At the DFT-r2SCAN level, Ti3NbMn4 [Pmmm] shows a maximum first-shell bond length around manganese of 2.621 Å.
At the DFT-PBEsol level, Mn3Cu [Pmmn] (-0.75% uniaxial strain parallel to [001]) (remark: doubtful) shows a maximum first-shell bond length around manganese of 2.510 Å and an average strain perpendicular to the loading direction of 0.394 %.
According to DFT-r2SCAN, NbMnFe [Imma] (+2% uniaxial strain parallel to [100]) has a maximum first-shell bond length around manganese of 2.382 Å and an average strain perpendicular to the loading direction of -0.614 %.
According to DFT-r2SCAN, Mn2Hf3Si4 [C2/m] ((001)-plane biaxial strain: +1.5%) has a maximum first-shell bond length around manganese of 2.345 Å and a perpendicular strain ε⊥ along the (001) normal of -0.862 %.
At the DFT-PBEsol level, HfMnCoPt [Pmmm] ((001)-plane biaxial strain: -1%) shows a maximum first-shell bond length around manganese of 2.800 Å and a perpendicular strain ε⊥ along the (001) normal of 1.037 %.
According to DFT-r2SCAN, MnPdNi [C2/m] (at 7.5 GPa) has a maximum first-shell bond length around manganese of 2.779 Å and a change in cell volume of -4.252 %.
At the DFT-PBEsol level, MnFe [Cmmm] ((010)-plane biaxial strain: -1.2%) (remark: doubtful) shows a maximum first-shell bond length around manganese of 2.473 Å and a perpendicular strain ε⊥ along the (010) normal of 1.168 %.
At the DFT-PBEsol level, MnFe2 [Fmmm] shows a maximum first-shell bond length around manganese of 2.411 Å.